First-principles data

Task: estimate the LAK on r2SCAN geometries result for 3C-SiC (F-43m) with Se on 6.25% of the C sites (3.0×10²¹ cm⁻³) (periodic array of neutral dopants, at the undoped r2SCAN lattice, no spin-orbit coupling) (remark: the same calculation in HSE06 missed its lab check).
Answer: calculated change in the band gap (undoped host with as many electrons in jellium) -0.204 eV, optical effective mass (undoped host with as many electrons in jellium) 0.457 m_e and unscreened plasma energy (undoped host with as many electrons in jellium) 4.27 eV

Q: What does TASK on r2SCAN geometries give for ZnSe (F-43m) with Br on 1.56% of the Se sites (3.4×10²⁰ cm⁻³) (periodic array of neutral dopants, at the undoped r2SCAN lattice, no spin-orbit coupling) (remark: the same calculation in HSE06 missed its lab check)?
A: The calculated change in the band gap (undoped host with as many electrons in jellium) is -0.018 eV, the rise of the absorption edge (undoped host with as many electrons in jellium) is 0.831 eV, the optical effective mass (undoped host with as many electrons in jellium) is 0.320 m_e and the unscreened plasma energy (undoped host with as many electrons in jellium) is 1.22 eV.

Task: estimate the TASK on r2SCAN geometries result for SnO2 (P42/mnm) with I on 1.04% of the O sites (5.7×10²⁰ cm⁻³) (periodic array of neutral dopants, at the undoped r2SCAN lattice, site symmetry m, no spin-orbit coupling) (remark: the same calculation in HSE06 missed its lab check; another form is close in energy, and other methods may prefer it).
Answer: calculated change in the band gap (undoped host with as many electrons in jellium) -0.010 eV, rise of the absorption edge (undoped host with as many electrons in jellium) 0.949 eV, optical effective mass (undoped host with as many electrons in jellium) 0.357 m_e and unscreened plasma energy (undoped host with as many electrons in jellium) 1.49 eV

Q: What does LAK on r2SCAN geometries give for α-Ga2O3 (R-3c) with 1.04 % of the O atoms substituted by F, i.e. 6.5×10²⁰ F per cm³ (neutral dopants on a regular lattice, r2SCAN cell of the dopant-free crystal, SOC off) (remark: the same calculation in HSE06 missed its lab check)?
A: The calculated change in the band gap (undoped host with as many electrons in jellium) is -0.006 eV, the optical effective mass (undoped host with as many electrons in jellium) is 0.376 m_e and the unscreened plasma energy (undoped host with as many electrons in jellium) is 1.54 eV.

Task: estimate the r2SCAN result for GaP (F-43m) with Ge on 1.56% of the P sites (3.9×10²⁰ cm⁻³) (periodic array of neutral dopants, at the undoped r2SCAN lattice, no spin-orbit coupling) (remark: the same calculation in HSE06 missed its lab check).
Answer: calculated change in the band gap (undoped host with as many holes in jellium) 0.012 eV, optical effective mass (undoped host with as many holes in jellium) 0.441 m_e and unscreened plasma energy (undoped host with as many holes in jellium) 1.10 eV

Task: estimate the LAK on r2SCAN geometries result for Al-site-doped AlP (F-43m) with 3.8×10²⁰ Si atoms per cm³ (1.56% of that sublattice) (neutral dopants on a regular lattice, r2SCAN cell of the dopant-free crystal, SOC off) (remark: the same calculation in HSE06 missed its lab check).
Answer: calculated change in the band gap (undoped host with as many electrons in jellium) -0.001 eV, optical effective mass (undoped host with as many electrons in jellium) 0.419 m_e and unscreened plasma energy (undoped host with as many electrons in jellium) 1.12 eV

Q: What does r2SCAN give for Zn2SnO4 (P4122), with 6.25% of Zn replaced by Sb (1.5 × 10^21 cm^-3) (periodically repeated neutral dopants, site with 4 O neighbors and point symmetry 2, r2SCAN lattice constants of the pristine host, no SOC) (remark: the same calculation in HSE06 missed its lab check)?
A: The calculated change in the band gap (undoped host with as many electrons in jellium) is -0.021 eV, the rise of the absorption edge (undoped host with as many electrons in jellium) is 1.362 eV, the optical effective mass (undoped host with as many electrons in jellium) is 0.469 m_e and the unscreened plasma energy (undoped host with as many electrons in jellium) is 2.13 eV.

Task: estimate the TASK on r2SCAN geometries result for α-Ga2O3 (R-3c) with Cl on 4.17% of the O sites (2.6×10²¹ cm⁻³) (periodic array of neutral dopants, at the undoped r2SCAN lattice, no spin-orbit coupling) (remark: the same calculation in HSE06 missed its lab check).
Answer: calculated change in the band gap (undoped host with as many electrons in jellium) -0.072 eV, optical effective mass (undoped host with as many electrons in jellium) 0.537 m_e and unscreened plasma energy (undoped host with as many electrons in jellium) 2.58 eV